First-principles data

When the gas-phase reaction GeF(OH)3 → Ge(OH)3 + F is calculated with a collision-limit estimate on ωB97M-V//PBE0-D3(BJ) (remark: not checked against measurements), the log₁₀ of the upper-bound high-pressure-limit rate coefficient in s⁻¹ at 200 °C is -41.4, the log₁₀ of the upper-bound high-pressure-limit rate coefficient in s⁻¹ at 300 °C is -31.3 and the log₁₀ of the upper-bound high-pressure-limit rate coefficient in s⁻¹ at 400 °C is -24.1.

When the gas-phase reaction BBr3(PH3) → BBr3 + PH3 is calculated with a collision-limit estimate on PBE0-D3(BJ) (remark: not checked against measurements), the log₁₀ of the upper-bound high-pressure-limit rate coefficient in s⁻¹ at 200 °C is 11.4 and the log₁₀ of the upper-bound high-pressure-limit rate coefficient in s⁻¹ at 300 °C is 12.4.

When the gas-phase reaction Rh(allyl)(CO)3 → Rh(allyl)(CO)2 + CO is calculated with a collision-limit estimate on ωB97M-V//PBE0-D3(BJ) (remark: not checked against measurements; at the collision or kT/h limit), the log₁₀ of the upper-bound high-pressure-limit rate coefficient in s⁻¹ at 200 °C is 13.0, the log₁₀ of the upper-bound high-pressure-limit rate coefficient in s⁻¹ at 300 °C is 13.1 and the log₁₀ of the upper-bound high-pressure-limit rate coefficient in s⁻¹ at 400 °C is 13.1.

When the gas-phase reaction TeHF → TeH + F is calculated with a collision-limit estimate on ωB97M(2)//PBE0-D3(BJ) (remark: not checked against measurements; spin-orbit coupling is treated only roughly), the log₁₀ of the upper-bound high-pressure-limit rate coefficient in s⁻¹ at 200 °C is -20.9, the log₁₀ of the upper-bound high-pressure-limit rate coefficient in s⁻¹ at 300 °C is -14.5 and the log₁₀ of the upper-bound high-pressure-limit rate coefficient in s⁻¹ at 400 °C is -10.0.

When the gas-phase reaction W(CO)5(PMe3) → W(CO)5 + PMe3 is calculated with a collision-limit estimate on PBE0-D3(BJ) (remark: not checked against measurements), the log₁₀ of the upper-bound high-pressure-limit rate coefficient in s⁻¹ at 200 °C is -7.0, the log₁₀ of the upper-bound high-pressure-limit rate coefficient in s⁻¹ at 300 °C is -2.5 and the log₁₀ of the upper-bound high-pressure-limit rate coefficient in s⁻¹ at 400 °C is 0.6.

We ran a collision-limit estimate on r2SCAN-D4//PBE0-D3(BJ) on the gas-phase reaction PdCl2(tmeda) → PdCl2 + tmeda (tmeda: tetramethylethylenediamine) (remark: not checked against measurements; spin-orbit coupling is treated only roughly; the program warned about an electronic state) and found that its log₁₀ of the upper-bound high-pressure-limit rate coefficient in s⁻¹ at 200 °C is -13.6, its log₁₀ of the upper-bound high-pressure-limit rate coefficient in s⁻¹ at 300 °C is -7.8 and its log₁₀ of the upper-bound high-pressure-limit rate coefficient in s⁻¹ at 400 °C is -3.7.

We ran a collision-limit estimate on CCSD(T)//PBE0-D3(BJ) on the gas-phase reaction [Li(NMe2)]2 → 2 Li(NMe2) (remark: not checked against measurements) and found that its log₁₀ of the upper-bound high-pressure-limit rate coefficient in s⁻¹ at 200 °C is -7.1, its log₁₀ of the upper-bound high-pressure-limit rate coefficient in s⁻¹ at 300 °C is -2.6 and its log₁₀ of the upper-bound high-pressure-limit rate coefficient in s⁻¹ at 400 °C is 0.5.

When the gas-phase reaction Mo(C2H4)(CO)5 → Mo(CO)5 + C2H4 is calculated with a collision-limit estimate on CCSD(T)//PBE0-D3(BJ) (remark: not checked against measurements), the log₁₀ of the upper-bound high-pressure-limit rate coefficient in s⁻¹ at 200 °C is 4.7, the log₁₀ of the upper-bound high-pressure-limit rate coefficient in s⁻¹ at 300 °C is 7.0 and the log₁₀ of the upper-bound high-pressure-limit rate coefficient in s⁻¹ at 400 °C is 8.6.

When the gas-phase reaction SnH2I2 → SnH2I + I is calculated with a collision-limit estimate on PBE0-D3(BJ) (remark: not checked against measurements), the log₁₀ of the upper-bound high-pressure-limit rate coefficient in s⁻¹ at 200 °C is -11.5, the log₁₀ of the upper-bound high-pressure-limit rate coefficient in s⁻¹ at 300 °C is -6.5 and the log₁₀ of the upper-bound high-pressure-limit rate coefficient in s⁻¹ at 400 °C is -3.1.

We ran a collision-limit estimate on CCSD(T)//PBE0-D3(BJ) on the gas-phase reaction [AlH2Br]2 → 2 AlH2Br (remark: not checked against measurements) and found that its log₁₀ of the upper-bound high-pressure-limit rate coefficient in s⁻¹ at 200 °C is 3.8, its log₁₀ of the upper-bound high-pressure-limit rate coefficient in s⁻¹ at 300 °C is 6.2 and its log₁₀ of the upper-bound high-pressure-limit rate coefficient in s⁻¹ at 400 °C is 7.8.

We ran a collision-limit estimate on CCSD(T)//PBE0-D3(BJ) on the gas-phase reaction SiF3(OMe) → SiF3 + OMe (remark: not checked against measurements) and found that its log₁₀ of the upper-bound high-pressure-limit rate coefficient in s⁻¹ at 200 °C is -40.0, its log₁₀ of the upper-bound high-pressure-limit rate coefficient in s⁻¹ at 300 °C is -29.7 and its log₁₀ of the upper-bound high-pressure-limit rate coefficient in s⁻¹ at 400 °C is -22.5.

We ran a collision-limit estimate on ωB97M-V//PBE0-D3(BJ) on the gas-phase reaction Ti(CH2Ph)Cl3 → TiCl3 + CH2Ph (remark: not checked against measurements; unsure, as CCSD(T) disagrees) and found that its log₁₀ of the upper-bound high-pressure-limit rate coefficient in s⁻¹ at 200 °C is 1.2, its log₁₀ of the upper-bound high-pressure-limit rate coefficient in s⁻¹ at 300 °C is 4.4 and its log₁₀ of the upper-bound high-pressure-limit rate coefficient in s⁻¹ at 400 °C is 6.6.

We ran a collision-limit estimate on PBE0-D3(BJ) on the gas-phase reaction ScCp2Br → ScCp2 + Br (remark: not checked against measurements) and found that its log₁₀ of the upper-bound high-pressure-limit rate coefficient in s⁻¹ at 200 °C is -29.1, its log₁₀ of the upper-bound high-pressure-limit rate coefficient in s⁻¹ at 300 °C is -21.1 and its log₁₀ of the upper-bound high-pressure-limit rate coefficient in s⁻¹ at 400 °C is -15.4.

We ran a collision-limit estimate on CCSD(T)//PBE0-D3(BJ) on the gas-phase reaction [SnCl2]2 → 2 SnCl2 (remark: not checked against measurements) and found that its log₁₀ of the upper-bound high-pressure-limit rate coefficient in s⁻¹ at 200 °C is 6.6, its log₁₀ of the upper-bound high-pressure-limit rate coefficient in s⁻¹ at 300 °C is 8.6 and its log₁₀ of the upper-bound high-pressure-limit rate coefficient in s⁻¹ at 400 °C is 10.1.

When the gas-phase reaction SeCl(NH2) → SeCl + NH2 is calculated with a collision-limit estimate on CCSD(T)//PBE0-D3(BJ) (remark: not checked against measurements), the log₁₀ of the upper-bound high-pressure-limit rate coefficient in s⁻¹ at 200 °C is -10.4, the log₁₀ of the upper-bound high-pressure-limit rate coefficient in s⁻¹ at 300 °C is -5.6 and the log₁₀ of the upper-bound high-pressure-limit rate coefficient in s⁻¹ at 400 °C is -2.2.

We ran a collision-limit estimate on ωB97M-V//PBE0-D3(BJ) on the gas-phase reaction InCl2(iPr-amd) → InCl2 + iPr-amd (iPr-amd: N,N'-diisopropylacetamidinato) (remark: not checked against measurements) and found that its log₁₀ of the upper-bound high-pressure-limit rate coefficient in s⁻¹ at 200 °C is -19.1, its log₁₀ of the upper-bound high-pressure-limit rate coefficient in s⁻¹ at 300 °C is -12.2 and its log₁₀ of the upper-bound high-pressure-limit rate coefficient in s⁻¹ at 400 °C is -7.3.

We ran a collision-limit estimate on ωB97M-V//PBE0-D3(BJ) on the gas-phase reaction Li(Me-amd) → Li + Me-amd (Me-amd: N,N'-dimethylacetamidinato) (remark: not checked against measurements) and found that its log₁₀ of the upper-bound high-pressure-limit rate coefficient in s⁻¹ at 200 °C is -24.2, its log₁₀ of the upper-bound high-pressure-limit rate coefficient in s⁻¹ at 300 °C is -17.1 and its log₁₀ of the upper-bound high-pressure-limit rate coefficient in s⁻¹ at 400 °C is -12.1.

When the gas-phase reaction VO(OiPr)3 → V(OiPr)3 + O is calculated with a collision-limit estimate on ωB97M(2)//PBE0-D3(BJ) (remark: not checked against measurements; the functionals disagree widely), the log₁₀ of the upper-bound high-pressure-limit rate coefficient in s⁻¹ at 200 °C is -53.9, the log₁₀ of the upper-bound high-pressure-limit rate coefficient in s⁻¹ at 300 °C is -41.0 and the log₁₀ of the upper-bound high-pressure-limit rate coefficient in s⁻¹ at 400 °C is -32.0.

When the gas-phase reaction [In(NEtMe)3]2 → 2 In(NEtMe)3 is calculated with a collision-limit estimate on ωB97M-V//PBE0-D3(BJ) (remark: not checked against measurements), the log₁₀ of the upper-bound high-pressure-limit rate coefficient in s⁻¹ at 200 °C is 0.5, the log₁₀ of the upper-bound high-pressure-limit rate coefficient in s⁻¹ at 300 °C is 4.3 and the log₁₀ of the upper-bound high-pressure-limit rate coefficient in s⁻¹ at 400 °C is 6.9.

When the gas-phase reaction NbCl4(NEtMe) → NbCl4 + NEtMe is calculated with a collision-limit estimate on ωB97M(2)//PBE0-D3(BJ) (remark: not checked against measurements), the log₁₀ of the upper-bound high-pressure-limit rate coefficient in s⁻¹ at 200 °C is -8.6, the log₁₀ of the upper-bound high-pressure-limit rate coefficient in s⁻¹ at 300 °C is -3.7 and the log₁₀ of the upper-bound high-pressure-limit rate coefficient in s⁻¹ at 400 °C is -0.3.

We ran a collision-limit estimate on CCSD(T)//PBE0-D3(BJ) on the gas-phase reaction SiH2(thf) → SiH2 + THF (thf: tetrahydrofuran) (remark: not checked against measurements) and found that its log₁₀ of the upper-bound high-pressure-limit rate coefficient in s⁻¹ at 200 °C is 7.6, its log₁₀ of the upper-bound high-pressure-limit rate coefficient in s⁻¹ at 300 °C is 9.3 and its log₁₀ of the upper-bound high-pressure-limit rate coefficient in s⁻¹ at 400 °C is 10.5.

We ran a collision-limit estimate on CCSD(T)//PBE0-D3(BJ) on the gas-phase reaction [Ag(OMe)]2 → 2 Ag(OMe) (remark: not checked against measurements) and found that its log₁₀ of the upper-bound high-pressure-limit rate coefficient in s⁻¹ at 200 °C is -1.5, its log₁₀ of the upper-bound high-pressure-limit rate coefficient in s⁻¹ at 300 °C is 1.9 and its log₁₀ of the upper-bound high-pressure-limit rate coefficient in s⁻¹ at 400 °C is 4.3.

We ran a collision-limit estimate on ωB97M(2)//PBE0-D3(BJ) on the gas-phase reaction WCl5(OEt) → WCl5 + OEt (remark: not checked against measurements; spin-orbit coupling is treated only roughly) and found that its log₁₀ of the upper-bound high-pressure-limit rate coefficient in s⁻¹ at 200 °C is -11.3, its log₁₀ of the upper-bound high-pressure-limit rate coefficient in s⁻¹ at 300 °C is -5.8 and its log₁₀ of the upper-bound high-pressure-limit rate coefficient in s⁻¹ at 400 °C is -2.0.

When the gas-phase reaction Sn(NH2)3(NMe2) → Sn(NH2)3 + NMe2 is calculated with a collision-limit estimate on ωB97M-V//PBE0-D3(BJ) (remark: not checked against measurements), the log₁₀ of the upper-bound high-pressure-limit rate coefficient in s⁻¹ at 200 °C is -7.5, the log₁₀ of the upper-bound high-pressure-limit rate coefficient in s⁻¹ at 300 °C is -2.8 and the log₁₀ of the upper-bound high-pressure-limit rate coefficient in s⁻¹ at 400 °C is 0.5.

When the gas-phase reaction Hf(NMe2)(OH)3 → Hf(OH)3 + NMe2 is calculated with a collision-limit estimate on r2SCAN-D4//PBE0-D3(BJ) (remark: not checked against measurements), the log₁₀ of the upper-bound high-pressure-limit rate coefficient in s⁻¹ at 200 °C is -20.2, the log₁₀ of the upper-bound high-pressure-limit rate coefficient in s⁻¹ at 300 °C is -13.4 and the log₁₀ of the upper-bound high-pressure-limit rate coefficient in s⁻¹ at 400 °C is -8.7.

We ran a collision-limit estimate on PBE0-D3(BJ) on the gas-phase reaction BCl2(NHEt) → BCl2 + NHEt (remark: not checked against measurements) and found that its log₁₀ of the upper-bound high-pressure-limit rate coefficient in s⁻¹ at 200 °C is -39.3, its log₁₀ of the upper-bound high-pressure-limit rate coefficient in s⁻¹ at 300 °C is -29.0 and its log₁₀ of the upper-bound high-pressure-limit rate coefficient in s⁻¹ at 400 °C is -21.8.

We ran a collision-limit estimate on PBE0-D3(BJ) on the gas-phase reaction Mn(triaz)2 → Mn(triaz) + triaz (triaz: 1,3-diisopropyltriazenido) (remark: not checked against measurements) and found that its log₁₀ of the upper-bound high-pressure-limit rate coefficient in s⁻¹ at 200 °C is -19.9, its log₁₀ of the upper-bound high-pressure-limit rate coefficient in s⁻¹ at 300 °C is -12.8 and its log₁₀ of the upper-bound high-pressure-limit rate coefficient in s⁻¹ at 400 °C is -7.8.

We ran a collision-limit estimate on PBE0-D3(BJ) on the gas-phase reaction Zr(OMe)3(OSiMe3) → Zr(OMe)3 + OSiMe3 (remark: not checked against measurements) and found that its log₁₀ of the upper-bound high-pressure-limit rate coefficient in s⁻¹ at 200 °C is -38.2, its log₁₀ of the upper-bound high-pressure-limit rate coefficient in s⁻¹ at 300 °C is -27.9 and its log₁₀ of the upper-bound high-pressure-limit rate coefficient in s⁻¹ at 400 °C is -20.7.

We ran a collision-limit estimate on CCSD(T)//PBE0-D3(BJ) on the gas-phase reaction InHF2 → InF2 + H (remark: not checked against measurements) and found that its log₁₀ of the upper-bound high-pressure-limit rate coefficient in s⁻¹ at 200 °C is -15.6, its log₁₀ of the upper-bound high-pressure-limit rate coefficient in s⁻¹ at 300 °C is -10.0 and its log₁₀ of the upper-bound high-pressure-limit rate coefficient in s⁻¹ at 400 °C is -6.1.

We ran a collision-limit estimate on CCSD(T)//PBE0-D3(BJ) on the gas-phase reaction AsH2(hmds) → AsH2 + hmds (hmds: bis(trimethylsilyl)amido) (remark: not checked against measurements) and found that its log₁₀ of the upper-bound high-pressure-limit rate coefficient in s⁻¹ at 200 °C is -12.2, its log₁₀ of the upper-bound high-pressure-limit rate coefficient in s⁻¹ at 300 °C is -6.7 and its log₁₀ of the upper-bound high-pressure-limit rate coefficient in s⁻¹ at 400 °C is -2.9.

We ran a collision-limit estimate on CCSD(T)//PBE0-D3(BJ) on the gas-phase reaction AsH2(SiH3) → AsH2 + SiH3 (remark: not checked against measurements) and found that its log₁₀ of the upper-bound high-pressure-limit rate coefficient in s⁻¹ at 200 °C is -12.2, its log₁₀ of the upper-bound high-pressure-limit rate coefficient in s⁻¹ at 300 °C is -7.0 and its log₁₀ of the upper-bound high-pressure-limit rate coefficient in s⁻¹ at 400 °C is -3.4.

When the gas-phase reaction NbF2 → NbF + F is calculated with a collision-limit estimate on ωB97M-V//PBE0-D3(BJ) (remark: not checked against measurements), the log₁₀ of the upper-bound high-pressure-limit rate coefficient in s⁻¹ at 200 °C is -54.4, the log₁₀ of the upper-bound high-pressure-limit rate coefficient in s⁻¹ at 300 °C is -42.0 and the log₁₀ of the upper-bound high-pressure-limit rate coefficient in s⁻¹ at 400 °C is -33.3.